First-principles data

Calculations on the (110) face of TiCo<sub>2</sub>Be (Fm-3m, #225) (no spin) with DFT-r2SCAN yield a γ<sub>surf</sub> of 2.94 J m-2.

With DFT-r2SCAN, we obtain for the (111) face of Mn<sub>3</sub>Ga (I4/mmm, #139) a γ<sub>surf</sub> of 1.58 J m-2.

Calculations on the (0001) face of barium carbonate (BaCO<sub>3</sub>) (P-62m, #189) with DFT-r2SCAN (remark: perhaps lowered by a distortion) yield a γ<sub>surf</sub> of 0.23 J m-2.

Calculations on the (01-12) face of SrSi<sub>8</sub> (P-3m1, #164) with DFT-r2SCAN yield a γ<sub>surf</sub> of 1.03 J m-2.

Calculations on the (001) face of Nb<sub>6</sub>Mn<sub>6</sub>ZnGaSi<sub>4</sub> (C2/m, #12) with DFT-r2SCAN yield a γ<sub>surf</sub> of 2.33 J m-2.

With r²SCAN+rVV10, we obtain for the (111) surface of Li3NbTe4 (P-43m) (remark: perhaps lowered by a distortion) a γ<sub>surf</sub> of 0.39 J m-2.

Calculations on the (331) face of Pd<sub>2</sub>CdPb (Fm-3m, #225) with r²SCAN+rVV10 yield a γ<sub>surf</sub> of 1.13 J m-2.

Calculations on the (310) face of Tl<sub>2</sub>RaGeTe<sub>4</sub> (I-42m, #121) with DFT-r2SCAN yield a γ<sub>surf</sub> of 0.24 J m-2.